{"compound": "NiPt3MnFe3", "space_group": "P2/m", "method": "DFT (PBEsol)", "ρ_calc [g/cm³]": 13.81, "avg. NN distance r_NN [Å]": 2.558, "lattice parameter along the a axis [Å]": 4.518, "b [Å]": 2.683, "unit-cell edge length c [Å]": 8.774, "conventional unit-cell parameter β [degrees]": 101.7}
{"compound": "In2CdSe4", "space_group": "I-4m2", "method": "DFT (PBE)", "ρ_calc [g/cm³]": 5.978, "avg. NN distance r_NN [Å]": 2.703, "lattice parameter along the a axis [Å]": 5.738, "unit-cell edge length c [Å]": 11.10, "minimum nearest-neighbour distance for In [Å]": 2.662, "expt.": "In2CdSe4 (tetragonal pseudocubic, P-42m): density 5.54 g/cm³"}
{"compound": "SnCd6AlZr10", "space_group": "P-31m", "method": "r2SCAN meta-GGA", "ρ_calc [g/cm³]": 7.320, "avg. NN distance r_NN [Å]": 2.906, "lattice parameter along the a axis [Å]": 8.800, "unit-cell edge length c [Å]": 5.860, "average distance from the Cd site to its 13 nearest neighbors [Å]": 3.238}
{"compound": "Al2PAs", "space_group": "P-4m2", "method": "DFT (PBEsol)", "ρ_calc [g/cm³]": 3.064, "avg. NN distance r_NN [Å]": 2.400, "lattice parameter along the a axis [Å]": 3.944, "unit-cell edge length c [Å]": 5.568, "average distance from the Al site to its 4 nearest neighbors [Å]": 2.414}
{"compound": "P2OSe2", "space_group": "P4/nmm", "method": "PBE+D3(BJ)", "ρ_calc [g/cm³]": 4.768, "avg. NN distance r_NN [Å]": 2.240, "lattice parameter along the a axis [Å]": 3.533, "unit-cell edge length c [Å]": 13.16, "average distance from the P site to its first coordination shell [Å]": 2.297}
{"compound": "A15 AlMo3", "method": "DFT-LDA", "ρ_calc [g/cm³]": 8.901, "avg. NN distance r_NN [Å]": 2.521, "lattice parameter along the a axis [Å]": 4.897, "average distance from the Al site to its 12 nearest neighbors [Å]": 2.738, "expt.": "density 8.619 g/cm³ (X-ray), a = 4.95 Å (A15)"}
{"compound": "AgTaO3", "space_group": "R-3c", "method": "DFT (PBEsol)", "ρ_calc [g/cm³]": 9.347, "avg. NN distance r_NN [Å]": 2.066, "lattice parameter along the a axis [Å]": 5.477, "unit-cell edge length c [Å]": 13.82, "average distance from the Ag site to its 6 nearest neighbors [Å]": 2.590, "expt.": "AgTaO3 (perovskite type): density 9.244 g/cm³ (X-ray cell volume)"}
{"compound": "Nb2CaSrO6", "space_group": "P4/mmm", "method": "DFT (PBE)", "ρ_calc [g/cm³]": 5.154, "avg. NN distance r_NN [Å]": 2.186, "lattice parameter along the a axis [Å]": 5.719, "unit-cell edge length c [Å]": 4.034, "average distance from the Nb site to its 6 nearest neighbors [Å]": 2.020}